Computed values

DD-PBE0 on HSE06 geometries predicts that Be at the Si position next to interstitial H in 4H-silicon carbide [P6₃mc] (4H polytype, charge 0, spin 1/2, on the quasi-cubic site of Si, about C1 symmetry, nucleus: Si with 4 C at 1.87 to 1.90 Å, 1.87 Å from the atom with the most spin) (remark: the isotropic part lacks core polarization) has an isotropic HFCC of ²⁹Si of 14.5 MHz and an anisotropic part b of the silicon-29 hyperfine interaction (where A∥ = a + 2b) of -1.00 MHz.

DFT-HSE06 predicts that In on a lattice site next to Pt on a lattice site in Si (silicon) (charge 0, spin 1/2, about Cs symmetry, nucleus: Si with 1 Pt at 2.32 Å and 3 Si at 2.34 to 2.39 Å, 4.02 Å from the atom with the most spin, mean of 2 alike) (remark: the isotropic part lacks core polarization) has an isotropic HFCC of ²⁹Si of -17.7 MHz and an anisotropic part b of the silicon-29 hyperfine interaction (where A∥ = a + 2b) of -6.75 MHz.